Calculated properties

Calculations on the elementary step cyclo[C(CH$_{2}$CH$_{3}$)CH$_{2}$CH$_{2}$CH$_{2}$CHCH]* → cyclo[C(CH$_{2}$CH$_{3}$)CH$_{2}$CH$_{2}$CHCHCH]* + H* on the Ru(10-15) surface with harmonic transition-state theory on rev-vdW-DF2 (remark: this method missed its lab check on barriers) yield a log10 of the forward rate constant in s⁻¹ (200 °C) of 10.8, a log10 of the forward rate constant in s⁻¹ (300 °C) of 11.3, a log10 of the forward rate constant in s⁻¹ (400 °C) of 11.7 and a log10 of the backward rate constant in s⁻¹ (300 °C, per site at unit coverages) of 6.4.